Computed values

karrooite (magnesium dititanate) [Cmcm], (010)-plane biaxial strain: -0.8%
functional: HSE06
calculated smallest direct gap: 4.481 eV
lab value: unstrained MgTi2O5 (pseudobrookite, Cmcm): band gap 3.4 eV

C6Cl6 [P21/c]
functional: r2SCAN+D3(BJ)
calculated smallest direct gap: 3.442 eV